Calculated properties

We ran HSE06 on the complex formed by interstitial oxygen and aluminum on the gallium site (Oᵢ–Al(Ga)) in IGZO (InGaZnO₄) in No. 10 (ordered cations, spin moment of 1 μB in the +1 charge state and 0 μB in the 0 charge state) and found that its ΔQ (+1/0) is 3.03 amu^½ Å and its ΔR_max between charge states +1 and 0 is 0.14 Å.